{"compound": "CaMg2MnSe4", "space_group": "#69", "method": "MACE-MPA-0 (machine-learned potential)", "formation energy [eV/atom]": -1.19}
{"compound": "LiYbSe2", "space_group": "#166", "system": "in the unit cell of LiYbS2", "method": "BEEF-vdW", "electron effective mass [m_e]": 0.36}
{"compound": "Sc5RhPd4", "space_group": "#123", "method": "PBEsol+DMFT", "largest lasting moment of a d shell in the paramagnet [μB]": 0.072, "largest instantaneous moment of a d shell [μB]": 1.196, "mass enhancement of the quasiparticles": 1.020}
{"compound": "Hf4VMoN4", "space_group": "#8", "method": "v2-sregTM", "theoretical band gap [eV]": 0.00}
{"compound": "Hf4BN3", "space_group": "#221", "method": "vdW-DF3-opt1", "volume [Å³/atom]": 11.9}
{"compound": "Mg3ZnSe3Te", "space_group": "#6", "method": "DFT (r2SCAN)", "mean distance from the Mg site to its 4 nearest neighbours [Å]": 2.618}
{"compound": "Ba3Ag3AuIn2", "space_group": "#8", "system": "+1% (100) biaxial strain", "method": "DFT (PBEsol)", "density of states within about 0.2 eV of the Fermi level [states/eV per atom]": 0.663, "energy relative to the unstrained cell [meV/atom]": 1.066, "mean in-plane stress, positive in tension [GPa]": 0.656}
{"compound": "Hg2Be2S3Te", "space_group": "#99", "method": "PBEsol+D3(BJ)", "density of states within about 0.2 eV of the Fermi level [states/eV per atom]": 0.296}
{"compound": "CIN", "space_group": "Pmmn", "method": "SevenNet-l3i5+D3(BJ) (machine-learned potential)", "remark": "doubtful: it relaxed to a cell whose proportions differ from the given one's by over 8%", "bulk modulus [GPa]": 23}
{"compound": "CoNi3Si4", "space_group": "#146", "system": "+3% biaxial strain in (11-20), no Poisson relaxation", "method": "MACE-MPA-0 (machine-learned potential)", "energy relative to the unstrained cell [meV/atom]": 24.94, "mean in-plane stress, positive in tension [GPa]": 11.06}
{"compound": "Cr6InP", "space_group": "Pm-3", "method": "DFT (r2SCAN)", "remark": "doubtful", "density of states within about 0.2 eV of the Fermi level [states/eV per atom]": 0.696, "elastic constant C11 [GPa]": 351.9, "elastic constant C12 [GPa]": 123.8, "Poisson's ratio (Hill average)": 0.274, "longitudinal speed of sound in a polycrystal [km/s]": 6.652}
{"compound": "MnPd", "space_group": "P4/mmm", "system": "+3% biaxial strain in the (001) plane", "method": "SevenNet-0 (machine-learned potential)", "remark": "not the ground state; doubtful: it relaxed to a cell whose proportions differ from the given one's by over 8%", "energy relative to the unstrained cell [meV/atom]": -0.034, "mean in-plane stress, positive in tension [GPa]": 0.035}
{"compound": "PbZnS2", "space_group": "#122", "method": "r2SCAN+rVV10", "remark": "doubtful", "electron effective mass [m_e]": 0.45}
{"compound": "Ba2ZnO3", "space_group": "#164", "method": "DFT (PBEsol)", "hole mass (harmonic mean over directions) [m_e]": 0.941}
{"compound": "CsHP2MoO9", "space_group": "#14", "method": "DD-r2SCANH+SOC", "theoretical band gap [eV]": 6.88}
{"compound": "Ba2Sb2O7", "space_group": "#12", "method": "DFT (r2SCAN)", "density [g/cm³]": 4.763, "mean distance to the nearest neighbour [Å]": 2.019, "lattice constant a [Å]": 6.866, "lattice constant b [Å]": 11.42, "lattice constant c [Å]": 5.777, "β of the conventional cell [°]": 104.1}